Simulation summary

1. OH-terminated amorphous Al2O3 (7.2 OH nm⁻²), acetone adsorbed, surface cell area 1.11 nm²: r²SCAN+rVV10 (remark: includes a surface proton's move; one patch of a glass that a learned potential made; the slab has a lower form) minimum interatomic distance between O of the adsorbed molecule and Al of the substrate surface 1.95 angstrom, sum of the Bader net atomic charges over the adsorbed molecule -0.02 e